First-principles data

crystal & symmetry & system & theory & remark & result \\
\hline
Zr6PdSe2 & P-62m & at 15 GPa & PET-MAD-S 1.6 (machine-learned potential) & - & volume 18.2 Å³/atom \\
HgIn$_{4}$Te$_{3}$ & P2/c, No. 13 & - & SG4 & doubtful: it includes the strain energy of another functional's geometry & formation energy -0.18 eV/atom \\
Al$_{3}$Ga$_{5}$SSe$_{7}$ & P3m1, No. 156 & +1.5% shear strain between [11-20] and [0001] & HSE06+D3(BJ) & - & calculated smallest direct gap 1.771 eV \\
As$_{4}$S$_{3}$Te$_{3}$ & Cm, No. 8 & - & HSE06+D3 & - & shortest distance from Te to its first shell of neighbours 2.665 Å; longest distance from Te to its first shell of neighbours 3.045 Å \\